Q: What does DFT (PBEsol) give for SnGe2Se3 (space group Cm)?
A: The formation energy is -0.30 eV per atom.

Q: What does PBE+D4 give for InGa3C6N12 (space group R3) (remark: doubtful: it includes the strain energy of another functional's geometry)?
A: The formation energy is -0.04 eV per atom.

Q: What does BLYP give for L11 NiCu (remark: doubtful: it includes the strain energy of another functional's geometry)?
A: The formation energy is 0.07 eV per atom.

Q: What does DFT (PBE) give for KLaTi2O6 (space group Fm-3m)?
A: The formation energy is -3.01 eV per atom.

Task: estimate the r2SCAN meta-GGA result for ScNbRu2Si2 (space group Pmn21).
Answer: formation energy -0.83 eV per atom

Q: What does PET-MAD-S 1.6 (machine-learned potential) give for Pd5Pt3GeSi7 (space group Pm)?
A: The formation energy is -0.57 eV per atom.

In experiments on CdBr2 (R-3m), the formation enthalpy is -1.092 eV/atom (298 K).
Q: What does MS2 give for CdCl2-type CdBr2 (space group R-3m) (remark: doubtful: it includes the strain energy of another functional's geometry)?
A: The formation energy is -0.97 eV per atom.

Q: What does PW91 give for Ta3Cu (space group Pm-3m) (remark: doubtful: it includes the strain energy of another functional's geometry)?
A: The formation energy is 0.18 eV per atom.